Simulation summary

At the rVV10 level, C4H9PO4S (space group No. 7) shows an atomic volume of 10.8 Å3/atom.